{"formula": "(COS)(CO2)7", "sg": "R3", "xc": "r²SCAN+rVV10", "G-modulus [GPa]": 4, "elastic modulus [GPa]": 11}